Computed values

crystal & case & theory & remark & result \\
\hline
In-Ga-Zn oxide (amorphous, 1:3:2 metal atomic ratio) & O atom (bonded to 2 Ga and 1 Zn; 2.54 Å from the defect) at an O vacancy (charge 0; the missing O was bonded to 2 In, 1 Ga and 1 Zn; nearest metals In at 1.4 Å, Ga at 1.6 Å, In at 2.5 Å, Zn at 2.6 Å and Ga at 3.7 Å) & r²SCAN & such values missed their lab check; a learned potential made the glass & nuclear quadrupole coupling constant C_Q of ¹⁷O 4.19 MHz; asymmetry parameter η of the electric field gradient tensor 0.29 \\
SiO$_{2}$(101) surface (α-cristobalite) bearing 4.9 OH/nm² as single silanols & reaction Hf-O-H* + Zr(NMe2)4 → Hf-O-Zr(NMe2)3* + HNMe2 (next cycle's ligand exchange; following O-H* + HfCl4 → O-HfCl3* + HCl and then O-HfCl3* + H2O → O-HfCl2(OH)* + HCl and then O-HfCl2(OH)* + H2O → O-HfCl(OH)2* + HCl and then O-HfCl(OH)2* + H2O → O-Hf(OH)3* + HCl; the grafted Hf is bonded to one O and one OH of the surface), 1.63 nm² simulation cell & r2SCAN+rVV10 & not checked against measurements & adsorption energy prior to reaction, negative for binding -2.20 eV; ΔE$_{rxn}$ from the separated reactants to the separated products -1.62 eV; overall reaction energy at the best site found, separated reactants to separated products -1.76 eV; reaction energy ΔE, separated reactants → adsorbed products (before desorption) -3.00 eV; desorption energy of the gaseous product 1.38 eV \\
bare (111)-oriented copper surface & C atom (bonded to O and 2 C, and to Cu of the surface; C-O 1.31 Å, C-C 1.40 to 1.53 Å, C-surface Cu 2.36 Å) of intact adsorbed hexafluoroacetylacetone (enol), 1.14 nm⁻² coverage & r2SCAN ΔSCF on r2SCAN+rVV10 geometries & not checked against measurements & core-level C 1s binding-energy shift (relative to C bonded to O and 2 C in gaseous Hhfac, 1.23, 1.43 and 1.54 Å from its heavy neighbours, after adding the adsorbate-free surface's work function) -3.91 eV; initial-state part of the C 1s shift (relative to C bonded to O and 2 C in gaseous Hhfac, 1.23, 1.43 and 1.54 Å from its heavy neighbours, after adding the adsorbate-free surface's work function) -0.56 eV; final-state (screening) part of the C 1s shift (relative to C bonded to O and 2 C in gaseous Hhfac, 1.23, 1.43 and 1.54 Å from its heavy neighbours, after adding the adsorbate-free surface's work function) -3.35 eV \\
gas-phase S⁺ formation via e⁻ + RuS → Ru + S⁺ + 2e⁻ & - & PBE0-D3(BJ)//ωB97X-D3(BJ) & not checked against measurements; an atom's spin-orbit lowering may be too small & reaction threshold energy from thermochemistry at 0 K 14.41 eV \\
m-hafnium oxide & lanthanum-for-hafnium substitution ($\mathrm{La_{Hf}}$), M$_{tot}$ = 1 μ_B at q = 0, M$_{tot}$ = 0 μ_B at q = -1 & DD-r2SCAN & - & (0/−) defect level above the top of the valence band 1.20 eV; (0/−) defect level below the bottom of the conduction band 5.38 eV \\
gas-phase reaction MgMe2 → MgMe + Me & - & ωB97M-V//PBE0-D3(BJ) & not checked against measurements & BDE_298 275.3 kJ/mol; ΔG$_{r}$ at 298 K and 1 bar 235 kJ/mol; ΔG$_{r}$ at 500 K and 1 bar 207 kJ/mol; ΔG$_{r}$ at 700 K and 1 bar 178 kJ/mol \\
clean (0001) surface of the α polymorph of Al$_{2}$O$_{3}$ & reaction SiMe3Cl → SiMe3* + Cl* (dissociative adsorption), 1.37 nm² simulation cell & HSE06-D3(BJ)//r2SCAN+rVV10 & r2SCAN+rVV10 missed its lab check on barriers & activation energy from the adsorbed state 1.24 eV; energy of the transition state above the separated reactants -0.07 eV; reverse activation energy 1.96 eV \\
two-atom system of uncharged Sr and Tl in free space & lowest-energy state found, separate α and β spatial orbitals & scalar-relativistic r2SCAN & spin-contaminated, so the true ground state's may differ & net number of unpaired spins at a separation of 3 Å 1 \\